Computed values

Q: What does ωB97M-V//ωB97X-D3(BJ) give for gaseous Rh(CO)4⁻ (anion of: tetracarbonylrhodium)?
A: The ground-state spin multiplicity is 1.